the reaction C2H2* → CHC* + H* on Ir(111) by harmonic transition-state theory on RPBE//rev-vdW-DF2 -> log10(kf/s⁻¹) at 200 °C 0.0, log10(kf/s⁻¹) at 300 °C 2.4, log10(kf/s⁻¹) at 400 °C 4.1, log10 of the backward rate constant in site⁻¹ s⁻¹ at 300 °C and unit coverages 6.1, log₁₀ of the surface reaction probability per collision from the gas phase at 300 °C 0.0
reaction RuO(tmm)* → Ru(tmm)* + O* on Ru(0001), tmm: trimethylenemethane by harmonic transition-state theory on r2SCAN+rVV10//rev-vdW-DF2 (remark: the same calculation in rev-vdW-DF2 missed its lab check on barriers; the saddle has no imaginary mode on a rigid slab) -> log10(kf/s⁻¹) at 200 °C 6.8, log10(kf/s⁻¹) at 300 °C 7.8, log10(kf/s⁻¹) at 400 °C 8.6, log10 of the backward rate constant in site⁻¹ s⁻¹ at 300 °C and unit coverages 5.6
surface decomposition of BBB* to B2* + B* on the Si termination of NbSi2(10-12) by harmonic transition-state theory on optB88-vdW//rev-vdW-DF2 (remark: the same calculation in rev-vdW-DF2 missed its lab check on barriers; the surface itself rearranges; the saddle has no imaginary mode on a rigid slab) -> log10(kf/s⁻¹) at 200 °C 9.4, log10(kf/s⁻¹) at 300 °C 10.0, log10(kf/s⁻¹) at 400 °C 10.4
reaction 2 NH2* → NH3* + NH* on N/Ti-terminated TiN(100) by harmonic transition-state theory on optB88-vdW//rev-vdW-DF2 (remark: the same calculation in rev-vdW-DF2 missed its lab check on barriers) -> log₁₀(k1/s⁻¹), forward step, per site with θ = 1 for each adsorbed reactant, T = 200 °C 7.8, log₁₀(k1/s⁻¹), forward step, per site with θ = 1 for each adsorbed reactant, T = 300 °C 8.8, log₁₀(k1/s⁻¹), forward step, per site with θ = 1 for each adsorbed reactant, T = 400 °C 9.5
dissociation of CH3C(CH2)CH3* into CH3C(CH)CH3* and H* on Si-terminated hexagonal MoSi2(10-11) by harmonic transition-state theory on optB88-vdW//rev-vdW-DF2 (remark: the same calculation in rev-vdW-DF2 missed its lab check on barriers) -> log10(kf/s⁻¹) at 200 °C 6.1, log10(kf/s⁻¹) at 300 °C 7.2, log10(kf/s⁻¹) at 400 °C 8.1, log10 of the backward rate constant in site⁻¹ s⁻¹ at 300 °C and unit coverages 7.5, log₁₀ of the surface reaction probability per collision from the gas phase at 300 °C -0.2
decomposition of adsorbed cyclo[C(CH2CH3)(SiH2)CHCHCHCH] to surface-bound ethylcyclopentadienyl and SiH2 on the ruthenium/silicon-terminated (110) face of CsCl-structured RuSi by harmonic transition-state theory on r2SCAN+rVV10//rev-vdW-DF2 (remark: the same calculation in rev-vdW-DF2 missed its lab check on barriers) -> log10(kf/s⁻¹) at 200 °C 3.7, log10(kf/s⁻¹) at 300 °C 5.6, log10(kf/s⁻¹) at 400 °C 7.0, log10 of the backward rate constant in site⁻¹ s⁻¹ at 300 °C and unit coverages 8.0
reaction Mo(CH2CHCH2)Cp(CO)2* → Mo(CH2CHCH)Cp(CO)2* + H* on Mo(110) precovered with 1.7 (Cp) per nm², lateral cell area: 1.75 nm² by harmonic transition-state theory on rev-vdW-DF2 (remark: this method missed its lab check on clean surfaces' barriers; an adsorbed state may be short-lived; no saddle, as the path falls straight to the products; may be too fast, as any rise to the separated fragments isn't counted) -> log10(kf/s⁻¹) at 200 °C 12.4, log10(kf/s⁻¹) at 300 °C 12.6, log10(kf/s⁻¹) at 400 °C 12.8
the reaction PH3* → PH2* + H* on Al/Ir-terminated IrAl(110) by harmonic transition-state theory on RPBE//rev-vdW-DF2 -> log10(kf/s⁻¹) at 200 °C 8.1, log10(kf/s⁻¹) at 300 °C 8.8, log10(kf/s⁻¹) at 400 °C 9.3, log10 of the backward rate constant in site⁻¹ s⁻¹ at 300 °C and unit coverages 2.3, log₁₀ of the surface reaction probability per collision from the gas phase at 300 °C 0.0
CHOH* → HCO* + H* on W(110) by harmonic transition-state theory on rev-vdW-DF2 (remark: this method missed its lab check on barriers) -> log10(kf/s⁻¹) at 200 °C 8.0, log10(kf/s⁻¹) at 300 °C 8.9, log10(kf/s⁻¹) at 400 °C 9.5, log10 of the backward rate constant in site⁻¹ s⁻¹ at 300 °C and unit coverages -5.0
CNH(a) → NH(a) + C(a), NiSi2(111), Si termination by harmonic transition-state theory on RPBE//rev-vdW-DF2 (remark: the surface itself rearranges) -> log10(kf/s⁻¹) at 200 °C -5.2, log10(kf/s⁻¹) at 300 °C -2.1, log10(kf/s⁻¹) at 400 °C 0.1
CHCCCH* → 2 CHC* on the Si-terminated IrSi(011) surface (b < a < c) by harmonic transition-state theory on r2SCAN+rVV10//rev-vdW-DF2 (remark: the same calculation in rev-vdW-DF2 missed its lab check on barriers; the barrier may be too low, as DFT didn't follow the whole path) -> log10(kf/s⁻¹) at 200 °C -5.2, log10(kf/s⁻¹) at 300 °C -1.8, log10(kf/s⁻¹) at 400 °C 0.5, log10 of the backward rate constant in site⁻¹ s⁻¹ at 300 °C and unit coverages 1.1, log₁₀ of the surface reaction probability per collision from the gas phase at 300 °C 0.0
the reaction Al(CH3)2I* → Al(CH3)2* + I* on Al-terminated Al3Ta(110) by harmonic transition-state theory on r2SCAN+rVV10//rev-vdW-DF2 (remark: the same calculation in rev-vdW-DF2 missed its lab check on barriers) -> log10(kf/s⁻¹) at 200 °C 9.0, log10(kf/s⁻¹) at 300 °C 9.5, log10(kf/s⁻¹) at 400 °C 9.9, log10 of the backward rate constant in site⁻¹ s⁻¹ at 300 °C and unit coverages 11.8, log₁₀ of the surface reaction probability per collision from the gas phase at 300 °C 0.0
splitting of Al(CH3)3Cl* into Al(CH3)2Cl* and CH3* on the RuAl(100) surface with aluminum as the outermost layer by harmonic transition-state theory on r2SCAN+rVV10//rev-vdW-DF2 (remark: the same calculation in rev-vdW-DF2 missed its lab check on barriers; an adsorbate has partly split; only an estimate, as no saddle converged) -> log10(kf/s⁻¹) at 200 °C 7.9, log10(kf/s⁻¹) at 300 °C 8.8, log10(kf/s⁻¹) at 400 °C 9.5
AlH3(N(CH3)3)(a) → AlH2(N(CH3)3)(a) + H(a) on NiAl (110) with Al/Ni termination by harmonic transition-state theory on optB88-vdW//rev-vdW-DF2 (remark: the same calculation in rev-vdW-DF2 missed its lab check on barriers) -> log10(kf/s⁻¹) at 200 °C 12.2, log10(kf/s⁻¹) at 300 °C 12.4, log10(kf/s⁻¹) at 400 °C 12.5, log10 of the backward rate constant in site⁻¹ s⁻¹ at 300 °C and unit coverages 11.5, log₁₀ of the surface reaction probability per collision from the gas phase at 300 °C 0.0
*CH3CNCH3 → *CH3CNCH2 + *H on theta-CuAl2(001) (Al-terminated) by harmonic transition-state theory on rev-vdW-DF2 (remark: this method missed its lab check on barriers) -> log10(kf/s⁻¹) at 200 °C 4.4, log10(kf/s⁻¹) at 300 °C 5.8, log10(kf/s⁻¹) at 400 °C 6.8, log10 of the backward rate constant in site⁻¹ s⁻¹ at 300 °C and unit coverages 7.8
the reaction Ta(cyclo[CCHCHCHCH])* → Ta* + cyclo[CCHCHCHCH]* on N-terminated ε-TaN(10-11) by harmonic transition-state theory on RPBE//rev-vdW-DF2 (remark: a much lower path may exist) -> log10(kf/s⁻¹) at 200 °C -13.9, log10(kf/s⁻¹) at 300 °C -9.1, log10(kf/s⁻¹) at 400 °C -5.7, log10 of the backward rate constant in site⁻¹ s⁻¹ at 300 °C and unit coverages 2.3